DFT results

| Compound | Symmetry | Method | Remark | Maximum on-site magnetic moment [μB] |
|---|---|---|---|---|
| TiHf29O32N18 | Cm, No. 8 | r²SCAN | the magnetic order is undecided | 1.16 |